InGaZnO4 in a low-density amorphous state at 4.75 g/cm³, O atom (bonded to 1 In, 2 Ga and 1 Zn; to 1 In, 1 Ga and 1 Zn without the defect; 2.94 Å from the defect) at interstitial H (charge -1; as H on metal; nearest metals In at 1.7 Å, Zn at 3.2 Å, Ga at 3.4 Å, Ga at 3.7 Å and Zn at 3.8 Å) | HSE06 on r2SCAN geometries (remark: such values missed their lab check; a learned potential made the glass; usually not the lowest form at this charge; the sign means little, as η is near 1) | ¹⁷O QCC (C_Q) -2.99 MHz